Calculated properties

[r2SCAN] amorphous form of Ga2O3, Ga atom (with a share of the trapped electrons; neighbours O at 1.87, 1.90 and 1.94 Å; nearest metal Ga at 2.39 Å; 4.55 Å from the defect) at interstitial H (charge -1; as a hydroxyl; nearest metals Ga at 2.5 Å, Ga at 2.5 Å, Ga at 2.8 Å, Ga at 3.0 Å and Ga at 3.0 Å) (remark: such values missed their lab check; a learned potential made the glass; metals trap two of the electrons, and in HSE06 such forms are almost never as stable as charge +1; includes a lasting rearrangement of the glass): C_Q(⁷¹Ga) = 15.7 MHz, asymmetry parameter of the nuclear quadrupole interaction = 0.46